r2SCAN on r2SCAN+rVV10 geometries run on adsorbate-free Cu(111), surface Cu atom (bonded to 9 Cu, and to Al of the adsorbate; 0.1 Å below the adsorbate-free surface's top heavy atom) beside intact adsorbed AlCl3, areal coverage of 1.14 per square nanometer finished: Bader charge of Cu (ground state) = -0.40 e, Bader charge of Cu (with the core hole, counting its charge) = 0.09 e
HSE06-D3//r2SCAN+rVV10 run on InMe3 adsorbed on fluorinated bixbyite In2O3(111), with 3.4 bridging F per nm², 0.56 intact molecules per nm² (remark: not checked against measurements; partly dissociated, with a bond stretched by over 18%; at best metastable, as a reacted form is lower in r2SCAN+rVV10; a bond of the surface opens) finished: adsorption energy (negative if bound) = -1.37 eV
LAK on r2SCAN geometries run on non-crystalline InGaZnO4 formed by cooling at 3 kelvin per picosecond, In atom (bonded to 6 O at 2.17 to 2.45 Å), no defects, quench #8 (remark: such values missed their lab check, which had only other elements; a learned potential made the glass) finished: quadrupole coupling C_Q of ¹¹⁵In = -129 MHz
scalar-relativistic r2SCAN run on nitrogen–arsenic neutral-atom pair in isolation, lowest-energy electronic solution found, interaction potential in units of the bare nucleus–nucleus Coulomb energy (remark: not checked against measurements) finished: screening function (0.4 Å apart) = 0.111, screening function (0.45 Å apart) = 0.0886, screening function (0.5 Å apart) = 0.0717, screening function (0.6 Å apart) = 0.0485, screening function (0.7 Å apart) = 0.0341, screening function (0.8 Å apart) = 0.0239
rev-vdW-DF2 run on CH2CNH on Ni/Si-terminated NiSi(111) finished: shortest bond from adsorbate C to surface Si = 1.91 Å, shortest bond from adsorbate N to surface Si = 1.84 Å, C-H bond length within the adsorbate = 1.10 Å, C-C bond length within the adsorbate = 1.45 Å, C-N bond length within the adsorbate = 1.36 Å, N-H bond length within the adsorbate = 1.03 Å
RPBE ΔSCF on r2SCAN+rVV10 geometries run on adsorbate-free Pt(111), C atom (in C8H10O2Ru; bonded to 2 H, C and Ru; one of 2 alike) of the adsorbed product of the step Ru(dmbd)(CO)3 → Ru(dmbd)(CO)2* + CO* (dmbd = 2,3-dimethylbutadiene), areal coverage of 0.94 per square nanometer (remark: not checked against measurements; the program warned about the relaxation's electronic state; the product may have lower forms) finished: core-level C 1s binding-energy shift (relative to C bonded to 2 H, C and Ru in gaseous Ru(dmbd)(CO)3, after adding the adsorbate-free surface's work function) = -0.87 eV
DD-r2SCAN + one-dimensional multiphonon theory with HSE06 coupling run on β-Si3N4 [P63/m], Ir on Si's site, net spin 1 μB at charge -2 and 0 μB at charge -3, in a metastable form at charge -2 (remark: the spin is unsure; a lower electronic state was found; one vibration describes it poorly; the repulsion is overstated; depends on where the coupling is taken; such values missed their lab check badly, and real capture can be far faster) finished: direct multiphonon capture cross-section at 300 K (electron capture at charge -2) = 1.4e-22 cm²
PBEsol run on adsorbed Au cluster of size n = 4 on Rh(111), lowest total energy among the structures sampled, no cluster-surface reaction (remark: the same calculation in r2SCAN+rVV10 missed its lab check; a larger cell may hold a lower, longer shape) finished: binding energy per atom against isolated adatoms (positive if bound) = 0.23 eV, energy to detach one atom as an isolated adatom = 0.36 eV, energy per atom relative to the bulk metal = 0.12 eV, binding energy per atom against free atoms (positive if bound) = 3.61 eV, energy to split into adsorbed clusters of 2 and 2 atoms = 0.52 eV
rev-vdW-DF2 on r2SCAN+rVV10 geometries run on amorphous silicon oxycarbide with 9% C and no H (modelled as Si42C10O64), reaction Si-C + H2 → Si-H + H-C of one molecule with one Si-C bond, lowest found in a search over such bonds (remark: barely checked against measurements; the glass is a bond-switching model; probably about 0.2 eV too low, to judge by coupled cluster on molecules) finished: transition-state energy (relative to the free gas and the empty glass) = 1.49 eV
rev-vdW-DF2 run on OH-terminated α-cristobalite SiO2(101) with 4.9 single Si-OH groups per nm², band of the rock of CH3 bonded to C (mixed with the antisymmetric N-C stretch of CH3 bonded to N; the highest in wavenumber of 4 such; one mode per cell) at the reacting site after the step O-H* + Mo(NtBu)2(NMe2)2 → O-Mo(NtBu)2(NMe2)* + HNMe2, lateral cell size 1.6 nm² (remark: such values missed their lab check in r2SCAN+rVV10; the product may have lower forms) finished: harmonic wavenumber = 1143 cm-1
r2SCAN run on MoC [P-6m2, no. 187], Co diffusion via vacancies, substituting for Mo, as a complex with a vacant Mo site (remark: this method missed its lab check) finished: activation energy of diffusion at a fixed vacancy concentration = 2.47 eV
ωB97X-D3(BJ) run on transition state for the gas-phase ligand-exchange reaction BCl3 + BH3 → BHCl2 + BH2Cl, singlet PES, step 2/2 finished: B-Cl distance (bond that the reaction breaks) = 2.65 Å, B-Cl Mayer bond order (bond that the reaction breaks) = 0.18, B-H distance (bond that the reaction breaks) = 1.64 Å, B-H Mayer bond order (bond that the reaction breaks) = 0.24, B-H distance (bond that the reaction forms) = 1.22 Å, B-H Mayer bond order (bond that the reaction forms) = 0.73
r2SCAN with semicore states run on In-Ga-Zn oxide (amorphous, 1:4:1 metal atomic ratio), O atom (bonded to 2 Ga and 1 Zn at 1.82 to 1.98 Å), no defects, quench #2 (remark: such values missed their lab check; a learned potential made the glass; the sign means little, as η is near 1) finished: quadrupole coupling C_Q of ¹⁷O = 3.96 MHz
HSE06 on r2SCAN geometries run on a-InGaO (In:Ga = 3:1), O atom (bonded to 4 In; 3.08 Å from the defect) at interstitial H (charge +1; as a hydroxyl; nearest metals In at 2.6 Å, In at 2.6 Å, Ga at 2.8 Å, In at 2.8 Å and In at 3.2 Å) (remark: such values missed their lab check; a learned potential made the glass; includes a lasting rearrangement of the glass) finished: quadrupole coupling C_Q of ¹⁷O = -2.34 MHz
HSE06 run on MoPt2-type VNi2 (remark: not checked against measurements; this method has a lower state, which isn't used) finished: Fermi surface area summed over both spins = 46.1 Å⁻², mean Fermi velocity = 5.47 ×10⁵ m/s, density of states at the Fermi level = 0.633 states/(eV atom)
r2SCAN+rVV10 run on rock-salt AlN co-doped with 16.7 at.% Mg and 16.7 at.% Si (cation basis), zero stress, one Al32Mg8Si8N48 special quasirandom structure (SQS) (remark: this method missed its lab check) finished: energy relative to the wurtzite phase = 319.4 meV per formula unit
r2SCAN+rVV10 run on clean Ge(111)-2x2, adatom model, reaction Si2H6(g) → SiH3* + SiH3* (dissociative adsorption; SiH3 goes to the Ge adatom and SiH3 to the Ge rest atom) at an adatom and the nearest rest atom (bare Ge and bare Ge), 1.66 nm² slab cell finished: zero-point correction to the activation barrier (from the adsorbed state) = -0.03 eV, zero-point correction to the transition-state energy (relative to the separated reactants) = -0.02 eV, zero-point correction to the adsorption energy before reaction = 0.01 eV, zero-point correction to the reaction energy (from the separated reactants to the product) = 0.03 eV
ωB97X-D3(BJ) run on gaseous SnClBr2⁻, singlet, anion of: dibromochlorotin finished: Hirshfeld charge on the Sn atom = 0.14 e, Hirshfeld charge on the Cl atom = -0.38 e, Hirshfeld charge on each Br atom = -0.38 e
r2SCAN-D4//ωB97X-D3(BJ) run on gas-phase dissociative ionization e⁻ + InH3(NHMe2) → InH3 + HNMe2⁺ + 2 e⁻ (remark: not checked against measurements) finished: thermochemical threshold energy at 0 K = 8.87 eV
ωB97M-V//ωB97X-D3(BJ) run on dissociation of an isolated TeBr3 molecule into TeBr2 and Br⁻ upon capture of a free electron (remark: not checked against measurements) finished: thermochemical threshold energy at 0 K = -2.28 eV
scalar-relativistic MP2 run on lanthanum–osmium neutral-atom pair in isolation, lowest state found, classical two-body scattering using the repulsive portion of V(R), COM collision energy (remark: not checked against measurements; far from CCSD(T), as second order isn't enough) finished: momentum-transfer cross section (at 100 eV) = 5.34 Å², momentum-transfer cross section (at 300 eV) = 3.70 Å²
TASK on r2SCAN+rVV10 geometries run on CoSi2(001)/Pca2_1-Hf0.5Zr0.5O2(001)/CoSi2(001) junction in short circuit with Si termination of both electrodes, 8 cation planes thick, ordered alloy, fluorite-type CoSi2 strained to fit the film, abrupt single-domain model, polarization counted from cubic fluorite, with 1 O removed for each outermost cation at its top interface, at the bottom electrode (remark: the same calculation in r2SCAN+rVV10 missed its lab check; the electrode is strained by up to 5.1%; includes any change in the interface's bonding) finished: change in the electron barrier on polarization switching (pointing away from the electrode minus toward it) = -0.28 eV
ωB97M-V//r2SCAN+rVV10 run on atomic Cl adsorbed on amorphous Al2O3 with 7.2 OH per nm², coverage 0.90 per nm² (remark: not checked against measurements; one small patch, and a learned potential made the glass; the surface is metastable, as it has a lower form; a bond of the surface opens) finished: adsorption energy (negative if bound) = -0.83 eV, adsorption energy (against half a free Cl2 molecule) = 0.42 eV
rev-vdW-DF2 run on CH3C(CH3)N on the Al-terminated (110) surface of Al3Ta finished: shortest bond from adsorbate N to surface Al = 1.94 Å, C-C bond length within the adsorbate = 1.50 Å, C-N bond length within the adsorbate = 1.29 Å